1. Ga_Si at the a-Ti0.50(Si,Ge)0.50/Si0.5Ge0.5 contact (sample 17, plane 3, site 1, neighbours: 3 Ge, 1 Si): HSE06 with spin–orbit coupling segregation energy E_seg from the bulk -0.468 eV, change in n-type Schottky barrier height 0.593 eV
2. oxygen adsorbed on Re(0001) after dosing 14 L O2 at 400 K: kinetic Monte Carlo on the mean of r2SCAN and BEEF-vdW (remark: a saddle wasn't confirmed) O_ads coverage 0.55 ML
3. B hopping along O-Si⁴⁺-O at a thick rough Si(001)/SiO2 interface, model C (around 32: Si-O-Si 147° and 149°) with charge +1: PET-MAD (a learned potential) reaction energy of the hop -1.14 eV, energy barrier for the hop 1.24 eV
4. Si hopping along Si⁰-Si³⁺-O at a Si(001)/SiO2 interface, model A (entry 1: Si-Si 2.39 Å, Si-O-Si 118°) at +6.0% strain: PET-MAD (a learned potential) reaction energy of the hop 2.23 eV, energy barrier for the hop 2.32 eV
5. Σ17(410) grain boundary in Cu with substitutional C at the tight site: r2SCAN meta-GGA mean segregation energy ΔE_seg per point defect -0.335 eV, grain boundary energy per unit area 0.776 J/m2, excess volume per unit grain boundary area 0.468 angstrom, grain boundary specific resistivity 0.5097 fΩ m²
6. oxygen on a monolayer of Pd on Au(111), after 300 L of O2 at 350 K: kinetic Monte Carlo on PET-MAD (a learned potential) O_ads coverage 0.67 ML
7. Σ19(116) boundary in molybdenum with oxygen occupying interstitial position 2: r2SCAN meta-GGA mean segregation energy ΔE_seg per point defect -2.37 eV, grain boundary energy per unit area 0.906 J/m2, excess volume per unit grain boundary area 0.385 angstrom, grain boundary specific resistivity 0.9264 fΩ m²
8. substitutional In on Si site 4 (6 Ti and 2 Si neighbors) in the film of the amorphous Ti0.50Si0.50/Si contact (sample 15): r2SCAN meta-GGA volume increase due to the dopant 5.81 Å3, energy left over after taking out the dopant atom 0.00088 eV, residual volume change after dopant removal (absolute value) 0.032 Å3
9. a (11-22) grain boundary in Ru with C in hole 2: LDA (SIESTA, unrelaxed, minimal basis) grain boundary specific resistivity 0.3854 fΩ m²
10. Sb for Si in plane 1 (site 1, with 1 Ti and 4 Si as neighbours) at a contact of amorphous Ti0.50Si0.50 on Si, sample 23: PET-MAD (a learned potential, unrelaxed) segregation energy E_seg from the bulk -0.181 eV
11. In_Si at the a-Ti0.50(Si,Ge)0.50/Si0.5Ge0.5 contact (sample 9, plane 3, site 2, neighbours: 2 Ge, 2 Si): r2SCAN (VASP, relaxed, spin orbit: False) segregation energy E_seg from the bulk -0.673 eV, change in n-type Schottky barrier height 0.502 eV, volume increase due to the dopant 2.40 Å3
12. Sb_Si at the a-Ti0.50(Si,Ge)0.50/Si0.5Ge0.5 interface (wide sample 6, layer 2, site 3, nearest neighbors: 2 Ge, 2 Si): a tunnelling model on r2SCAN (VASP, relaxed) log₁₀(ρ_c in Ω·cm²) -9.08
13. Σ13(510) grain boundary in Cu, second form, with S in hole 2 and C for its tight atom: PET-MAD (a learned potential) mean segregation energy ΔE_seg per point defect -0.513 eV, grain boundary energy per unit area 0.533 J/m2, excess volume per unit grain boundary area 0.882 angstrom
14. phosphorus impurity occupying silicon site 1 in plane 3, surrounded by 4 Si, at an amorphous Ti0.33Si0.67 contact on silicon (sample 3): HSE06 with spin–orbit coupling segregation energy E_seg from the bulk -0.643 eV, change in n-type Schottky barrier height -0.791 eV
15. intergranular boundary parallel to (11-22) in Ru: r2SCAN meta-GGA grain boundary energy per unit area 0.784 J/m2, excess volume per unit grain boundary area 0.133 angstrom, grain boundary specific resistivity 0.4025 fΩ m²
16. oxygen on a monolayer of Al on Ti on Al(111) at +1% strain: PET-MAD (a learned potential) adsorption energy of atomic oxygen at 1/4 monolayer coverage -5.32 eV, O adsorption energy (θ = 1/4 → 1/2 ML) -5.50 eV, incremental adsorption energy of O from 1/2 to 1 ML coverage -6.24 eV, ν_⊥(O) at 1/4 ML 350 cm^-1
17. B_Si at the a-Ti0.50(Si,Ge)0.50/Si0.5Ge0.5 contact (sample 14, plane 4, site 1, neighbours: 2 Ge, 2 Si): a tunnelling model on HSE06 with spin–orbit coupling log₁₀(ρ_c in Ω·cm²) -9.37
18. O migration along Si⁰–Si²⁺–O at the Si(001)/SiO2 interface (model A, entry 12, Si–Si distance 2.33 Å, Si–O–Si angle 138°): HSE06 hybrid DFT formation energy with the atom's chemical potential taken in crystalline Si -0.438 eV, reaction energy of the hop 4.60 eV, energy barrier for the hop 5.04 eV
19. Σ3(111) twin boundary in Mo with C occupying interstitial position 2: PET-MAD (a learned potential) mean segregation energy ΔE_seg per point defect -1.60 eV, grain boundary energy per unit area 0.307 J/m2, excess volume per unit grain boundary area 0.363 angstrom
20. Ge hopping along Si³⁺-O-Ge(for Si⁴⁺) at a Si(110)/SiO2 interface, model C (across 3: Si-O-Si 130°) at -6.0% strain: PET-MAD (a learned potential) formation energy with the atom's chemical potential taken in crystalline Si 4.74 eV, reaction energy of the hop -2.07 eV
21. Al for Si in plane 2 (site 3, with 4 Si as neighbours) at a contact of amorphous Ni0.50Si0.50 on Si, sample 4: r2SCAN (VASP, relaxed) segregation energy E_seg from the bulk -0.169 eV, change in n-type Schottky barrier height 0.191 eV, volume increase due to the dopant 0.935 Å3
22. insertion reaction of GeH(CH3) with the H3C–SiH3 σ bond: OrbMol (a learned potential, on PBE0 structures) energy of the insertion transition state relative to the free reactants 64.04 kJ/mol, overall reaction energy -149.64 kJ/mol, singlet–triplet gap of the inserting species 106.73 kJ/mol
23. phosphorus dopant replacing silicon at site 2 of plane 1, next to 2 Ti, 2 Ge and 1 Si atoms, at the interface between Si0.5Ge0.5 and amorphous Ti0.50(Si,Ge)0.50 (sample 16): a tunnelling model on r2SCAN (VASP, relaxed) log₁₀(ρ_c in Ω·cm²) -8.90
24. O/Co(0001): BEEF-vdW (VASP, free layers: 2, k points: 12, layers: 4) adsorption energy of atomic oxygen at 1/4 monolayer coverage -2.44 eV, Δφ(θ = 1/4 ML) 0.80 eV
25. (10-11) ruthenium grain boundary doped with S interstitially in void 1 and substitutionally on the tightly packed Ru site: r2SCAN meta-GGA mean segregation energy ΔE_seg per point defect -1.26 eV, grain boundary energy per unit area -2.48 J/m2, excess volume per unit grain boundary area 2.17 angstrom, grain boundary specific resistivity 1.330 fΩ m²
26. a Σ13(134) grain boundary in Rh with Si in hole 1: PET-MAD (a learned potential) mean segregation energy ΔE_seg per point defect -1.29 eV, excess volume per unit grain boundary area 0.535 angstrom
27. O hopping along Si²⁺-Si³⁺-NH(for O) at a Si(001)/SiO2 interface, model B (entry 16: Si-Si 2.32 Å, Si-O-Si 138°) at +2.0% strain with charge +1: PET-MAD (a learned potential) formation energy (references: atom in bulk crystalline Si, host with the same charge) -2.11 eV, reaction energy of the hop 4.98 eV
28. O/Mo(110) system at an applied strain of +4%: r2SCAN (VASP, four layers) adsorption energy of atomic oxygen at 1/4 monolayer coverage -4.50 eV, O adsorption energy (θ = 1/4 → 1/2 ML) -4.23 eV, incremental adsorption energy of O from 1/2 to 1 ML coverage -3.72 eV, ν_⊥(O) at 1/4 ML 452 cm^-1
29. As-doped a-Ti0.50Si0.50/Si contact (wide-cell sample 7, dopant on Si site 1 in plane 4, with 4 Si neighbors): a tunnelling model on r2SCAN (VASP, relaxed) log₁₀(ρ_c in Ω·cm²) -9.38
30. Pb hopping along O-Ge(for Si⁴⁺)-O at a Si(110)/SiO2 interface, model D (around 28: Si-O-Si 158° and 135°): PET-MAD (a learned potential) formation energy with the atom's chemical potential taken in crystalline Si 0.169 eV, energy barrier for the hop 0.746 eV
31. boron impurity occupying silicon site 1 in plane 3, surrounded by 4 Si, at an amorphous Zr0.50Si0.50 contact on silicon (sample 3): a tunnelling model on r2SCAN (VASP, relaxed, k points: 4) log₁₀(ρ_c in Ω·cm²) -9.26
32. +3%-strained Al(1 ML)/Ru(0001) surface with adsorbed oxygen: PET-MAD (a learned potential) adsorption energy of atomic oxygen at 1/4 monolayer coverage -5.25 eV, O adsorption energy (θ = 1/4 → 1/2 ML) -5.34 eV, incremental adsorption energy of O from 1/2 to 1 ML coverage -6.04 eV, ν_⊥(O) at 1/4 ML 387 cm^-1